Compound; Space group; Method; Result
TaReO6; P1; r2SCAN+rVV10; "rigidity modulus 29 GPa; Young's modulus E 63 GPa"
Ga2In2Tl2Te9; P-4; r2SCAN meta-GGA; net magnetization 0.00 μB per atom
Al4Os4Ge3; P-4c2; r2SCAN meta-GGA; average volume per atom 14.7 Å^3/atom
ZrMn2Fe3; R3m; r2SCAN meta-GGA; average volume per atom 14.0 Å^3/atom
Ni3Hf7; P63mc; r2SCAN meta-GGA; net magnetization 0.00 μB per atom
SbOF; P212121; r2SCAN+D4; formation enthalpy -1.89 eV atom⁻¹
AlCd2AgS4; I-42m; r2SCAN meta-GGA; average volume per atom 23.3 Å^3/atom
ZrBe2GeN4; I-42m; r2SCAN meta-GGA; formation enthalpy -0.98 eV atom⁻¹